N2(ads) → 2 N(ads) on Mo(110) covered with 5.3 CN nm⁻², cell cross-section 1.12 nm^2 | optB88-vdW//rev-vdW-DF2 (remark: the same calculation in rev-vdW-DF2 missed its lab check on clean surfaces' barriers; the layer rearranges into a higher form than its reference, and a lower one may exist) | activation barrier from the adsorbed reactant 0.73 eV | reverse activation barrier from the separately adsorbed products 2.77 eV | energy of the transition state less that on the clean surface, both relative to the gas 1.08 eV
reaction RuO(cymene)* → Ru(cymene)* + O* on Ru(0001), cymene: p-cymene | optB88-vdW//rev-vdW-DF2 (remark: the same calculation in rev-vdW-DF2 missed its lab check) | activation barrier from the adsorbed reactant 0.14 eV